Calculated properties

aqueous [Y(C4H5O6)(H2O)6]²⁺, dodecahedral, singlet, ligand bound by 1 alcohol OH and 1 carboxyl O, protonated at alcohol O, carboxyl O and coordinated alcohol O; ligand, in any protonation state: L-tartrate / B3LYP-D4/C-PCM with no outer waters / distance from the Y center to the coordinated carboxyl oxygen: 2.314 Å / bond length between Y and the ligand's alcohol OH: 2.402 Å / shortest Y–OH2 bond length: 2.385 Å / greatest yttrium–oxygen bond length to an aqua ligand: 2.421 Å